Simulation summary

Calculations on ordered K0.5Li0.5TaO3 in C2 with DFT (PBEsol) yield a frequency of the lowest Γ-point optical mode (negative values denote imaginary frequencies) of 63.41 cm⁻¹.
With DFT (PBE), we obtain for ordered Cd0.5Zn0.5O in P3m1 ((0001) plane strained biaxially by -2.25%, remaining dimensions unchanged) a total energy per atom referenced to zero strain of 10.37 meV/atom and an average in-plane stress (tensile positive) of -5.316 GPa.
With DFT (PBEsol), we obtain for loellingite iron diarsenide (remark: doubtful: the gap is so narrow that the bands may be inverted) a harmonic mean of the directional hole effective masses of 0.621 mₑ.
With MACE-MPA-0 (machine-learned potential), we obtain for Sc4In3AlN8 in Pm a heat of formation of -0.97 eV per atom.
With PW91, we obtain for BaNCTeCl in P21/m (-1.2% biaxial strain in the (100) plane) (remark: doubtful) a harmonic mean of the directional hole effective masses of 1.682 mₑ.
Calculations on the Rh-Cu-Al compound RhCuAl4 in P4/mmm with MACE-MPA-0 (machine-learned potential) yield a shear modulus (VRH average) of 53.32 GPa, a Young's modulus (Voigt–Reuss–Hill average) of 137.8 GPa, a c11 of 205.2 GPa, a c12 of 42.24 GPa, a c13 of 66.92 GPa and a c33 of 241.0 GPa.
Calculations on the cobalt nickel oxide CoNiO2 in R-3m (+1.5% uniaxial strain parallel to [0001]) with DFT-LDA yield a calculated band-gap energy of 0.00 eV.
With DFT (PBEsol), we obtain for Li2La2Ti3O10 in I4/mmm (at 12 GPa) a V/N of 10.3 Å³/atom.